{"compound": "gas-phase dissociative ionization e⁻ + In(OEt) → In⁺ + OEt + 2 e⁻", "method": "B2GP-PLYP-D3(BJ)//ωB97X-D3(BJ)", "remark": "not checked against measurements; a structure keeps a stray imaginary mode", "thermochemical threshold energy at 0 K [eV]": 9.21}
{"compound": "Ga dangling bond back-bonded to three As atoms near the HfO2/GaAs(110) interface", "system": "1.0 Å into the GaAs from interface 2, the lower (110) face of GaAs against HfO2, total charge 0, reaction: Ga• + H2 → Ga-H + H", "method": "RPBE + transition-state theory with a kT/h prefactor", "remark": "one path at one site in one model; the released atom ends up bonded, not free; not checked against measurements", "log10 of the zero-point-corrected forward rate per second (at 125 °C)": 7.9, "log10 of the zero-point-corrected forward rate per second (at 400 °C)": 10.2, "log10 of the zero-point-corrected reverse rate per second (at 125 °C)": 10.8, "log10 of the zero-point-corrected reverse rate per second (at 400 °C)": 11.9}
{"compound": "Ti-doped monoclinic HfO2 (P21/c) with 6.25% of cation sites substituted", "system": "zero stress, one Hf30Ti2O64 special quasirandom structure (SQS)", "method": "PBEsol", "mean static permittivity (at fixed strain)": 19.4, "lowest principal static permittivity (at fixed strain)": 15.6, "middle principal static permittivity (at fixed strain)": 20.1, "highest principal static permittivity (at fixed strain)": 22.6}
{"compound": "an adlayer of WCp on Si-terminated tetragonal WSi2(112)", "system": "1.24 nm² cell", "method": "rev-vdW-DF2", "work function (0.8 per nm²) [eV]": 3.93, "mean Bader charge per adsorbate (0.8 per nm²) [e]": 0.23, "work function (1.6 per nm²) [eV]": 3.57, "mean Bader charge per adsorbate (1.6 per nm²) [e]": 0.18, "work function (2.4 per nm²) [eV]": 3.55, "mean Bader charge per adsorbate (2.4 per nm²) [e]": 0.12}
{"compound": "diamond-cubic Ge", "space_group": "Fd-3m", "system": "Cu on Ge's site, charge -3, no free-carrier scattering, 1e20 defects/cm³", "method": "r²SCAN + T-matrix and Boltzmann transport", "remark": "this method missed its lab check on dopants that give free carriers; sensitive to a small gap between the defect's levels", "lattice thermal conductivity at 300 K (with only the defect's mass change) [W/(m K)]": 60.0, "lattice thermal conductivity at 300 K (with only the defect's force-constant change) [W/(m K)]": 39.4}
{"compound": "gaseous WH2Cl4", "system": "name: tetrachlorodihydridotungsten", "method": "ωB97M-V without VV10//ωB97X-D3(BJ)", "dipole moment [D]": 0.14}
{"compound": "bare TiN(100)", "system": "C atom (bonded to H, 2 C and Co; one of 2 alike) of intact adsorbed CoCp(CO)2, coverage 0.86 per nm²", "method": "r²SCAN ΔSCF on r²SCAN+rVV10 geometries", "remark": "not checked against measurements; partly dissociated, with a bond stretched by over 18%", "core-level C 1s binding-energy shift (relative to C bonded to H, 2 C and Co in gaseous CoCp(CO)2, after adding the adsorbate-free surface's work function) [eV]": -3.76, "initial-state part of the C 1s shift (relative to C bonded to H, 2 C and Co in gaseous CoCp(CO)2, after adding the adsorbate-free surface's work function) [eV]": -1.62, "final-state (screening) part of the C 1s shift (relative to C bonded to H, 2 C and Co in gaseous CoCp(CO)2, after adding the adsorbate-free surface's work function) [eV]": -2.14}
{"compound": "otherwise H-covered InN(0001)", "system": "reaction In(CH3)3(g) + NH2* → NH(In(CH3)2)* + CH4(g) (exchange with a surface group; the two bonds swap partners) at a surface In atom, H on three top atoms in four, a neighbouring In bears H, 1.30 nm² cell", "method": "r²SCAN+rVV10", "remark": "the surface rearranged as it relaxed", "Bader charge of the reacting N atom at the transition state [e]": -1.31, "Bader charge of the reacting H atom at the transition state [e]": 0.35, "Bader charge of the reacting In atom at the transition state [e]": 1.29, "Bader charge of the reacting C atom at the transition state [e]": -0.40}